DFT results

When V_O-mediated Cl_O diffusion in tetragonal O3SrTi (q=+3) is calculated with DFT (r2SCAN) (remark: The guest and the vacancy have formal charges of one sign, so they may repel, and be kept together only by the definition; this method missed its lab check), the migration barrier (in all three dimensions) is 0.59 eV.
When trigonal GeI2 (P-3m1, no. 164) is calculated with r2SCAN+rVV10, the layer electron affinity is 3.60 eV, the layer thickness between outermost nuclei is 3.50 Å, the layer strain when freed is 0.0 %, the layer spacing in the crystal is 6.90 Å and the shortest contact between layers is 4.18 Å.
We ran r2SCAN with HSE06 band edges on nitrogen at the sulfur position (N_S) in tetragonal AgGaMg2S4 (I-42m, no. 121) (remark: further charges may be stable) and found that its transition level above valence band (0/-1) is 1.10 eV and its transition level below conduction band (0/-1) is 2.16 eV.
When orthorhombic MoO7Y3(110) (C2221, no. 20) (terminated by a half layer of O, with 2 O, 2 Y, 2 Y, 2 O, 2 O and 3 O beneath, from the bulk band edges) is calculated with r2SCAN+U, the electron affinity is 4.21 eV.
We ran r2SCAN+rVV10 with HSE06 band edges on C vacancy in C15H18N2O2S (P-1) (site 2i at 0.37 0.86 0.6) and found that its unpaired electrons (charge +1) is 1 and its unpaired electrons (charge 0) is 0.00.
We ran r2SCAN with HSE06 band edges on a vacancy on the selenium sublattice (V_Se) in tetragonal Be5Se2Te3 (I-4m2, no. 119) and found that its unpaired electrons (charge +2) is 0.00, its unpaired electrons (charge +1) is 1 and its unpaired electrons (charge 0) is 0.00.
We ran r2SCAN with HSE06 band edges on a bromine self-interstitial (Br_i) in orthorhombic Br4Li2Mg (Cmmm, no. 65) and found that its zero phonon line (hole capture at charge -1) is 3.05 eV, its relaxation energy (hole capture at charge -1) is 1.62 eV, its mean phonon energy (hole capture at charge -1) is 16 meV, its lower bound on the Huang Rhys factor (hole capture at charge -1) is 102.2, its classical barrier to nonradiative capture (hole capture at charge -1) is 0.32 eV and its emission peak if radiative (hole capture at charge -1) is 1.43 eV.
When a random solid solution of Sc0.375Bi0.625VO4 (I41/amd, no. 141) is calculated with DFT (r2SCAN), the volume is 13.3 Å³ per atom.
When V_As-mediated Se_As diffusion in zinc-blende AsGa (q=-2) is calculated with hybrid DFT (HSE06) (remark: this method missed its lab check), the migration barrier (in all three dimensions) is 3.08 eV.
We ran DFT (r2SCAN) on the tin-vacancy pair (Sn_Ga–V_O) in monoclinic GaInO4Zn (P2/m, no. 10) (alloy with ordered site occupancy) and found that its binding energy (positive if they attract) (Sn_Ga(+1) + v_O(+2) → Sn_Ga–v_O(+3)) is -1.61 eV and its binding energy (positive if they attract) (Sn_Ga(+1) + v_O(0) → Sn_Ga–v_O(+1)) is 1.19 eV.
We ran DFT (r2SCAN) on the carbon-vacancy pair (C_B–V_N) in hexagonal BN (remark: C_B–v_N can rearrange into a lower defect) and found that its metastable transition level above valence band (0/-1) is 3.64 eV and its metastable transition level above valence band (-1/-2) is 2.98 eV.
We ran DFT (r2SCAN) on a dilute Sn impurity in cubic Cu3Ni (Pm-3m, no. 221) (remark: it replaces Cu) and found that its heat of solution at saturation is 0.21 eV and its change of volume is 9.4 Å³ per solute atom.